First-principles data

Compound	Symmetry	Functional	Remark	Result
Sr2HfTaO6 (110)	#14	DFT (r2SCAN)	-	work function φ 2.79 eV
LiScHf4Zr15O39 (010)	#1	DFT (r2SCAN)	may be polar	γ_surf 1.33 J/m²
NaSbTe2 (10-17)	#166	r2SCAN+rVV10	-	γ_surf 0.38 J/m²
CoSbSe	Pmn21	r2SCAN+D3	-	cell volume per atom 18.3 Å^3/atom